Calculated properties

Compound; Symmetry; System; Theory; Remark; Result
Ga₂NAs(112̄0); P3m1; 7.3 Å thick film; MACE-MPA-0 (machine-learned potential); -; γ_surf 0.25 J m-2
Cd4Te3S; Pm-3m; -; DFT-r2SCAN; doubtful; mean density of states in a window of roughly ±0.4 eV centred on EF 0.226 states/eV per atom